Simulation summary

Compound  Space group  Case  Functional  Result
intermetallic BaAuZn2Ga  I4mm  -  r2SCAN+rVV10+SOC  ΔHf -0.46 eV atom⁻¹
Cu8PdPt  P4/m  on the lattice of Ir8PdPt  r2SCAN meta-GGA  calculated band-gap energy 0.00 eV
intermetallic TiNbNi  I4mm  -  r2SCAN+rVV10  density of states N(E) averaged over approximately EF ± 0.2 eV 0.715 states/eV per atom; mean carrier speed at the Fermi energy 3.343 10⁵ m/s; ħω_p (directional average) 4.075 eV; free-carrier plasma energy in the ab plane 4.122 eV; c-axis Drude plasma frequency 3.978 eV; direction-averaged resistivity scaling figure of merit (ρ0λ) 12.30 10⁻¹⁶ Ω m²
CaCuMnGe2  I-4m2  -  PET-OMat-S (machine-learned potential)  mean atomic volume 18.1 Å^3/atom